Calculated properties

With r2SCAN+U, we obtain for CrInO6W in P-31c, no. 163 a cell volume per atom of 11.4 Å^3/atom.
With r2SCAN+rVV10, we obtain for Cl3Lu2N in C2/m, no. 12 a calculated bandgap energy of 2.30 eV.
Calculations on MgCoO3 in Pnma with r2SCAN+U yield a m_h* (∥ a) of 1.8 mₑ, a m_h* along b of 3.3 mₑ and a hole effective mass along the c axis of 3.4 mₑ.
Calculations on H9Ir2Rb3 in P63/mmc, no. 194 with r2SCAN meta-GGA yield a Bader volume averaged over Rb sites of 29.0 Å3, a Bader volume averaged over Ir sites of 21.4 Å3 and a Bader volume averaged over H sites of 9.9 Å3.
With r2SCAN meta-GGA, we obtain for YRh2Ga3 in P6/mmm a principal component of the electric field gradient at the yttrium site of 11.1 ×10²¹ V/m², an asymmetry parameter of the electric field gradient at Y of 0.00, a principal component of the electric field gradient at the rhodium site of 7.64 ×10²¹ V/m², an asymmetry parameter of the electric field gradient at Rh of 0.00, a principal component of the electric field gradient at the gallium site of -11.2 ×10²¹ V/m² and an asymmetry parameter of the electric field gradient at Ga of 0.62.
With r2SCAN shifted to the HSE06 gap, we obtain for CaSiSr in P4/nmm, no. 129 a n_⊥c (λ = 589 nm) of 3.99 and a refractive index along the c axis at 589 nm of 4.97.
With r2SCAN meta-GGA, we obtain for MoNa2O12Te4 in C2/c, no. 15 an electron effective mass at 12° from c* of 3.5 mₑ, an effective mass of electrons along the crystallographic b axis of 4.3 mₑ and an electron effective mass m_e* at 12° from a of 20 mₑ.
With r2SCAN meta-GGA, we obtain for Mo15Nb in Pm-3m, no. 221 a compression modulus of 267 GPa.